At the ωB97M-V//ωB97X-D3(BJ) level, the gas-phase dissociation TaF5(PMe3) → TaF4(PMe3) + F (remark: not checked against measurements) shows a bond strength (BDE, 0 K) of 6.20 eV.